Q: What does MACE-MPA-0 (machine-learned potential) give for SrCaCo4Ga4 (F222) (1 + 1 superlattice)?
A: The formation energy from the elements is -0.22 eV atom⁻¹.

Q: What does GGA-PBEsol give for Ga2SbAs (P3m1) (3 + 3 superlattice)?
A: The calculated VBM–CBM gap is 0.00 eV.
Experiment gives GaAs0.5Sb0.5 (alloy, F-43m) a band gap of 0.81 eV.

Task: estimate the PBEsol+DMFT result for NbFe2Pt (P4/mmm).
Answer: highest long-lived on-site d-electron moment in the paramagnetic (PM) phase 0.834 μB, largest instantaneous d-shell magnetic moment 1.958 μB and quasiparticle mass enhancement 2.025

Task: estimate the SCAN result for YbPd2Pt (P4/mmm).
Answer: spectral reflectance at 589 nm 55.16 %, refractive index at 589 nm 2.985, imaginary part of the refractive index at 589 nm 3.279, refractive index at 193 nm 1.557 and imaginary part of the refractive index at 193 nm 2.046